DFT results

* B diffusion along the Σ11 (332)[1-10] symmetric tilt grain boundary in bcc W: RPBE (remark: the same calculation in r2SCAN missed its lab check) energy of substitutional B relative to the lowest-energy B configuration there 1.07 eV, interstitial B energy relative to the most stable B site there 0.00 eV